First-principles data

- RbMnCl3 (space group P6322): r²SCAN+U E_f -1.89 eV/atom; vs experiment: RbMnCl3 (hexagonal, hexagonal BaTiO3 type, P63/mmc): formation enthalpy = -224.7 kcal/mol (298 K, solution calorimetry)
- CrVP₂S₆ (space group C2): r²SCAN+rVV10 density 3.04 g/cm^3, energy relative to the most stable decomposition products 52 meV atom⁻¹, cohesive energy per atom 4.10 eV/atom
- CoMnO3 (space group R-3), start: r²SCAN: spin-polarised G₀W₀@r²SCAN (with PBE+U's spin-orbit coupling added) G0W0 quasiparticle band gap including spin-orbit coupling (r2SCAN starting point) 1.17 eV, conduction band edge spin splitting (r2SCAN+G0W0 with SOC) 0.33 eV, E(lowest empty d) − E_CBM (G₀W₀/r²SCAN + SOC) 0.00 eV
- NaTiF4 (space group P21/c): r²SCAN+rVV10 site magnetic moment (max.) 0.68 Bohr magnetons, saturation magnetisation μ_0M_s 0.00 T, lowest energy among non-FM spin configurations, referenced to FM -4 meV per magnetic atom
- Ra₃BiO₃Br₃ (space group R3m): HSE06 calculated E_g (direct) 5.18 eV, calculated SOC-corrected band gap 4.96 eV
- BaCdSb₂ (space group I4/mmm): HSEsol E_f -0.73 eV/atom
- CoNpTe (space group F4̄3m): r²SCAN+rVV10 E_f -0.53 eV/atom
- ZrNiAl (space group P6̄2m): r2SCAN net magnetic moment μ 0.00 μB/atom
- Ba2NdNbO6 (space group C2/m): PET-OMat corrected by r²SCAN magnitude of the mean CLTE, 300 K to 1200 K 10.3 10⁻⁶/K
- Sr₂CrSbO₆ (space group R3̄): r2SCAN average volume per atom 12.2 Å^3/atom
- ZnBeSe₂ (space group I4̄2d): HSEsol net magnetic moment μ 0.00 μB/atom
- NiMn₂F₆ (space group C2/c): r²SCAN+U calculated E_g (direct) 4.01 eV
- YFeB₄ (space group Pbam): r2SCAN (remark: the magnetic order is undecided) net magnetic moment μ 0.24 μB/atom
- Y₄Pt₃Hg (space group Pm): r2SCAN net magnetic moment μ 0.00 μB/atom
- BaY2O4 (space group Fd-3m): r2SCAN E_f -3.56 eV/atom
- Cs₂MnPdCl₆ (space group I4/mmm): r²SCAN+U+rVV10 average volume per atom 26.9 Å^3/atom